At the r2SCAN+rVV10 level, a short-circuited thin-film capacitor of (001)-oriented P4mm BaTiO3 contacted by the RuO2 planes of two SrRuO3(001) electrodes (17 cation planes thick, ending in BaO, cubic perovskite SrRuO3 strained to fit the film, abrupt single-domain model, with Sr in place of all the outermost cations at its top interface, polarized toward the top interface, at the interface that the polarization points toward) (remark: not checked against measurements) shows an areal density of Sr(film)–Ru(electrode) contacts of 25.4 per nm², a shortest Sr(film)–Ru(electrode) distance of 3.40 Å, a ⟨d⟩ of Sr(film)–Ru(electrode) contacts of 3.40 Å, a 2D density of Sr_film–Sr_electrode contact pairs of 6.4 per nm², a shortest Sr(film)–Sr(electrode) distance of 3.88 Å and an avg. film-to-electrode Sr–Sr contact length of 3.88 Å.